Simulation summary

Within DFT-r2SCAN, Mn2Hf3Mg in P4/mmm is found to have a Re(ε) at 633 nm of 9.9 and an absorptive part ε_2 of the complex permittivity for 633 nm light of 29.
Within DFT-r2SCAN, Ir2Si3 in P63/mmc is found to have a Re(ε) at 633 nm of -0.38 and an absorptive part ε_2 of the complex permittivity for 633 nm light of 12.
ordered MoAs0.5P1.5 in Cm was studied in DFT-r2SCAN, where its Re(ε) at 633 nm equals 20 and its absorptive part ε_2 of the complex permittivity for 633 nm light equals 17.
InCuRhSc in F-43m was studied in DFT-r2SCAN, where its Re(ε) at 633 nm equals -1.5 and its absorptive part ε_2 of the complex permittivity for 633 nm light equals 10.
Ir6Hf5Sc in Immm was studied in DFT-r2SCAN, where its Re(ε) at 633 nm equals 2.8 and its absorptive part ε_2 of the complex permittivity for 633 nm light equals 24.
Within DFT-r2SCAN, WTa4Hf in C2/m is found to have a Re(ε) at 633 nm of -4.5 and an absorptive part ε_2 of the complex permittivity for 633 nm light of 14.
MgZr2Cu in P4mm was studied in DFT-r2SCAN, where its Re(ε) at 633 nm equals -7.8 and its absorptive part ε_2 of the complex permittivity for 633 nm light equals 25.
Pd3NbMg2 in P4/mmm was studied in DFT-r2SCAN, where its Re(ε) at 633 nm equals -11 and its absorptive part ε_2 of the complex permittivity for 633 nm light equals 16.
PdMgLiSb in F-43m was studied in DFT-r2SCAN, where its Re(ε) at 633 nm equals 18 and its absorptive part ε_2 of the complex permittivity for 633 nm light equals 13.
Within DFT-r2SCAN, VCr2Mn in I4/mmm is found to have a Re(ε) at 633 nm of 16 and an absorptive part ε_2 of the complex permittivity for 633 nm light of 29.
Ni5Ti3P4 in Pm was studied in DFT-r2SCAN, where its Re(ε) at 633 nm equals 6.6 and its absorptive part ε_2 of the complex permittivity for 633 nm light equals 20.
CuPd2Rh in R3m was studied in DFT-r2SCAN, where its Re(ε) at 633 nm equals -14 and its absorptive part ε_2 of the complex permittivity for 633 nm light equals 23.
Bi4Ti3Y in Fmmm was studied in DFT-r2SCAN, where its Re(ε) at 633 nm equals 2.5 and its absorptive part ε_2 of the complex permittivity for 633 nm light equals 23.
GaNiDy in Pnma was studied in DFT-r2SCAN, where its Re(ε) at 633 nm equals -1.9 and its absorptive part ε_2 of the complex permittivity for 633 nm light equals 19.
Within DFT-r2SCAN, Al2Mg in P63/mmc is found to have a Re(ε) at 633 nm of -39 and an absorptive part ε_2 of the complex permittivity for 633 nm light of 24.
Bi2Ga2In3 in C2/m was studied in r2SCAN+rVV10, where its Re(ε) at 633 nm equals -23 and its absorptive part ε_2 of the complex permittivity for 633 nm light equals 32.
Within DFT-r2SCAN, Rh3Be5 in Cmmm is found to have a Re(ε) at 633 nm of -0.75 and an absorptive part ε_2 of the complex permittivity for 633 nm light of 22.
Within DFT-r2SCAN, Cu2Pt3Pd4 in C2/m is found to have a Re(ε) at 633 nm of -15 and an absorptive part ε_2 of the complex permittivity for 633 nm light of 21.
Ni2YLa2 in Cmmm was studied in DFT-r2SCAN, where its Re(ε) at 633 nm equals -4.5 and its absorptive part ε_2 of the complex permittivity for 633 nm light equals 21.
Within DFT-r2SCAN, Pd9Nb2Te in P4/mmm is found to have a Re(ε) at 633 nm of 5.3 and an absorptive part ε_2 of the complex permittivity for 633 nm light of 33.
Zn8PtPd2 in C2/m was studied in DFT-r2SCAN, where its Re(ε) at 633 nm equals -9.5 and its absorptive part ε_2 of the complex permittivity for 633 nm light equals 12.
SnGa3Sr2 in Fmmm was studied in DFT-r2SCAN, where its Re(ε) at 633 nm equals 12 and its absorptive part ε_2 of the complex permittivity for 633 nm light equals 24.
Cu2SrBa2 in P4/mbm was studied in DFT-r2SCAN, where its Re(ε) at 633 nm equals -6.0 and its absorptive part ε_2 of the complex permittivity for 633 nm light equals 9.1.
Within DFT-r2SCAN, GaZnIrNi in F-43m is found to have a Re(ε) at 633 nm of -2.2 and an absorptive part ε_2 of the complex permittivity for 633 nm light of 17.
RuSrO3 in R-3c was studied in DFT-r2SCAN, where its Re(ε) at 633 nm equals 2.6 and its absorptive part ε_2 of the complex permittivity for 633 nm light equals 3.7.
Zn8RhMg3 in R3m was studied in DFT-r2SCAN, where its Re(ε) at 633 nm equals -8.9 and its absorptive part ε_2 of the complex permittivity for 633 nm light equals 40.
Within DFT-r2SCAN, Cu2LaSb2 in Cmcm is found to have a Re(ε) at 633 nm of 3.9 and an absorptive part ε_2 of the complex permittivity for 633 nm light of 16.
Within DFT-r2SCAN, In2Li7 in P-3m1 is found to have a Re(ε) at 633 nm of -10 and an absorptive part ε_2 of the complex permittivity for 633 nm light of 4.1.
Within DFT-r2SCAN, Ga5CuIrLa in Imm2 is found to have a Re(ε) at 633 nm of -1.5 and an absorptive part ε_2 of the complex permittivity for 633 nm light of 23.
Within DFT-r2SCAN, ScTi2Rh3 in P4/mmm is found to have a Re(ε) at 633 nm of 1.5 and an absorptive part ε_2 of the complex permittivity for 633 nm light of 17.
Within DFT-r2SCAN, Al3CuPt4La2 in P-4m2 is found to have a Re(ε) at 633 nm of -6.0 and an absorptive part ε_2 of the complex permittivity for 633 nm light of 15.
Ga2Ni5Ge in I4/mmm was studied in DFT-r2SCAN, where its Re(ε) at 633 nm equals -9.7 and its absorptive part ε_2 of the complex permittivity for 633 nm light equals 17.